First-principles data

Compound	System	Functional	Remark	Result
SiOCH, modeled as methylated amorphous SiO₂ with 2.8 Si-CH₃ and 1.4 OH per nm²	reaction C5HF6O2* + H* → Hhfac at a full inhibitor layer of hexafluoroacetylacetone (enol) (bound by Hhfac + OH* → C5HO2F6* + H2O; 0.7 per nm²), in-plane cell area 1.45 nm²	optB88-vdW//r2SCAN+rVV10	r2SCAN+rVV10 missed its lab check on layers' densities and losses; from a constrained structure, not a true saddle; one patch of a glass that a learned potential made; the products lie above the transition state; the saddle may be that of another motion; the slab may have a lower form	activation energy 3.65 eV
unpassivated Si(111)-2×2 surface with silicon adatoms	reaction Si2H6(g) → SiH3* + SiH3* (dissociative adsorption; SiH3 goes to the Si adatom and SiH3 to the Si rest atom) at an adatom and the nearest rest atom (bare Si and bare Si), in-plane supercell area 1.54 nm²	RPBE//r2SCAN+rVV10	r2SCAN+rVV10 missed its lab check on barriers	activation energy with respect to the adsorbed reactant 0.51 eV; E_TS − E(separated reactants) 0.71 eV; reverse barrier height E_b,rev 2.19 eV; maximum uphill energy along the reaction pathway, from any state to any later one 0.71 eV